compound; space group; system; method; remark; result
isolated In⁰–Bi⁰ atom pair; -; lowest electronic state found, head-on collision, by centre-of-mass energy; scalar-relativistic Hartree-Fock; "not checked against measurements; lacks spin-orbit coupling, which matters here"; "distance of closest approach (at 1 eV) 2.391 Å; distance of closest approach (at 3 eV) 2.176 Å; distance of closest approach (at 10 eV) 1.883 Å; distance of closest approach (at 30 eV) 1.593 Å; distance of closest approach (at 100 eV) 1.297 Å"
van der Waals heterostructure of monolayer SnS2 on polar monolayer Ga2S3 (α-In2Se3 structure); -; 1×1 on 1×1 cells, the polar layer strained to fit, the polar layer's dipole away from SnS2, which lies on its sixfold side; optB86b-vdW; not checked against measurements; computed band gap 1.44 eV
C2H5/Mo(111); -; -; RPBE//rev-vdW-DF2; the same calculation in rev-vdW-DF2 missed its lab check; formation energy (against CH4(g) and H2(g)) 1.45 eV
cubic CdSe; F-43m, No. 216; slip by 1/2[1-10] on the (111) plane, in the glide set; r2SCAN meta-GGA; not checked against measurements; "unstable stacking fault energy (also relaxed sideways) 575 mJ/m²; fraction of the slip at the energy's maximum (also relaxed sideways) 0.25"
cubic In3AlAs4; P-43m, No. 215; Cr interstitial defect, an ordered alloy; DD-RSH-CAM; "a lower state may be missing; a charge may not be stable; a further charge may be stable; this method missed its lab check"; highest stable charge 2 e
an isolated pair of neutral Ar and Cu atoms; -; lowest electronic state found, the interaction energy over the bare nuclei's repulsion; scalar-relativistic r²SCAN; not checked against measurements; "screening function (1.1 Å apart) 0.00656; screening function (1.2 Å apart) 0.00460; screening function (1.3 Å apart) 0.00317; screening function (1.4 Å apart) 0.00215; screening function (1.5 Å apart) 0.00143; screening function (1.6 Å apart) 0.000942"
first intermediate in the aqueous cleavage of the Si-O bond of Si(OSiH3)F2-OSiH3 (a cluster model of SiO2) by two HF; -; "3 further explicit waters, etchant at 1 mol/L, its parts already together, associative path; at this point: adduct"; ωB97M-V/SMD//B3LYP-D4; -; "Si-O Wiberg bond order (bond to the leaving group) 0.67; intrinsic atomic orbital charge on the central Si 2.00 e; intrinsic atomic orbital charge on the leaving O -1.00 e"
amorphous InZnO_x (In/Zn = 2/1); -; "O atom (bonded to 3 In and 1 Zn; 2.73 Å from the defect) at an O vacancy holding one H (charge -1; as H on metal; the missing O was bonded to 3 In and 1 Zn; nearest metals Zn at 1.8 Å, In at 1.8 Å, In at 2.2 Å, Zn at 2.9 Å and In at 3.2 Å)"; r2SCAN meta-GGA; "not checked against measurements; a learned potential made the glass; it may ionize in a larger cell; metals trap two of the electrons, and in HSE06 such forms are almost never as stable as charge +1; without the cell's charged background, about 0.2 eV higher per unit of positive charge; with the core hole its sign may differ"; "initial-state O 1s binding-energy shift (relative to its element's mean in the defect-free film) -0.10 eV; initial-state O 1s binding-energy shift (relative to the same atom without the defect) 0.03 eV"
gas-phase reaction COI2⁻ → CI2 + O⁻; -; -; ωB97M-V//ωB97X-D3(BJ); not checked against measurements; dissociation energy at 0 K 8.42 eV
the gas-phase dissociative electron attachment e⁻ + SnMe3Et → SnMe3⁻ + C2H5; -; -; r²SCAN-D4//ωB97X-D3(BJ); not checked against measurements; thermochemical threshold energy at 0 K 0.96 eV
gaseous SiMeF; -; name: fluoro(methyl)silicon; ωB97M-V//ωB97X-D3(BJ); -; "Si 3p share of the extra electron's orbital in the relaxed anion 88 %; F 2p share of the extra electron's orbital in the relaxed anion 4 %; root-mean-square radius of the extra electron's orbital in the relaxed anion 2.2 Å"
gaseous GaCl3(PMe3); -; name: trichloro(trimethylphosphine)gallium; ωB97X-D3(BJ); -; "Hirshfeld charge on the Ga atom 0.33 e; Hirshfeld charge on each Cl atom -0.26 e; Hirshfeld charge on the trimethylphosphine ligand 0.46 e"